When yttrium monochloride (YCl) in R-3m is calculated with HSE06 (remark: without LO-TO splitting), the top zone-centre optical mode is 263 1/cm. When MgAs<sub>4</sub> in P2<sub>1</sub>/c is calculated with HSE06, the theoretical density is 4.600 g/cm³, the mean NN distance is 2.477 angstrom, the length of lattice vector a is 5.378 angstrom, the lattice constant b is 5.465 angstrom, the unit-cell parameter c is 8.045 angstrom and the lattice parameter β (conventional cell) is 98.36 °. As measured, MgAs4 (P41212) has a density of 4.62 g/cm³. We ran HSE06 on TiNiCuSi<sub>2</sub> in I-4m2 and found that its formation energy from the elements is -0.50 eV per atom. We ran GAM on ordered Cd<sub>0.2</sub>Zn<sub>0.8</sub>S<sub>0.2</sub>Se<sub>0.8</sub> in R3m and found that its formation energy from the elements is -0.54 eV per atom. We ran r2SCAN on NbMoN in P4/nmm and found that its length of lattice vector a is 3.091 angstrom, its unit-cell parameter c is 7.797 angstrom, its theoretical density is 9.045 g/cm³, its mean NN distance is 2.169 angstrom, its shortest N nearest-neighbour distance is 2.152 angstrom and its d<sub>max</sub> from N to its first coordination shell is 2.277 angstrom. Experiment gives it a = 3.095, c = 7.799 Å. We ran r2SCAN on MgZn3S2Se2 in R3m (+0.5% uniaxial strain along [0001]) and found that its length of lattice vector a is 3.941 angstrom, its unit-cell parameter c is 39.18 angstrom, its theoretical density is 4.183 g/cm³, its mean NN distance is 2.404 angstrom, its shortest S nearest-neighbour distance is 2.337 angstrom and its d<sub>max</sub> from S to its first coordination shell is 2.459 angstrom. When Rb<sub>2</sub>LiAgThO<sub>4</sub> in Cm is calculated with HSE12, the electron effective mass is 0.66 m_0. When Cu<sub>2</sub>HgSnS<sub>4</sub> in I-42m (-1.5% (001) biaxial strain) is calculated with MACE-MPA-0 (machine-learned potential), the atomic volume is 21.8 Å³ per atom.